DFT results

Calculations on a neutral silicon vacancy (site 1 of 6) in monoclinic GeSi11 (C2, #5) (36-site supercell) with hybrid DFT (HSE06) (remark: doubtful: the moment doesn't fit the electron count, so bands are partly filled on this k-mesh) yield a calculated energy of the lowest unoccupied state relative to the highest occupied state of 0.000 eV, a net spin magnetic moment per cell of 1 μB and a max. atomic spin moment ms of 0.112 μB.